Calculated properties

compound, symmetry, case, theory, density of states within about 0.4 eV of the Fermi level [states/eV per atom], spin polarisation near the Fermi level [%], largest spin moment on one atom [μB]
Ru6Co4CuNi, P3m1, 1 + 1 superlattice, HSE, 0.460, -6.51, 2.205